Calculated properties

At the ωB97X-D3(BJ) level, gaseous Nb(NtBu)Cl3⁻ (doublet, anion of: (tert-butylimido)trichloroniobium) shows a widest Cl–Nb–N angle of 116 degrees.